Simulation summary

At the r2SCAN level, Ca2MnBiO6 (space group C2/m, #12) shows an atomic volume of 12.5 Å^3/atom. At the r2SCAN+D3(BJ) level, Li2IrI3Br3 (space group P1, #1) shows an atomic volume of 28.0 Å^3/atom.